Computed values

Task: estimate the r2SCAN-L result for MnGe3S2Te2 (R-3m) (remark: doubtful: it includes the strain energy of another functional's geometry).
Answer: ΔH_f -0.2 eV per atom

Task: estimate the PBEsol result for ScPdLiAl (I-4m2).
Answer: ΔH_f -0.7 eV per atom

Task: estimate the LDA result for C12H4F4At2O2 (P-1) (remark: doubtful: it includes the strain energy of another functional's geometry).
Answer: ΔH_f -0.4 eV per atom

Task: estimate the SCAN result for VWSiC3 (P3m1).
Answer: ΔH_f 0.2 eV per atom

Task: estimate the MACE-MPA-0 (machine-learned potential) result for Ni2CuAl4 (R-3m).
Answer: ΔH_f -0.5 eV per atom

Q: What does LDA give for RuCo3NiAg3 (P1) (P1-type order, 40% pairs of dissimilar atoms) (remark: doubtful: it includes the strain energy of another functional's geometry)?
A: The ΔH_f is 0.4 eV per atom.

Q: What does PBEsol give for Ti4TaCu5 (P4/mmm)?
A: The ΔH_f is 0.0 eV per atom.

Q: What does PBEsol give for PdGa2F5 (P4/mmm)?
A: The ΔH_f is -1.3 eV per atom.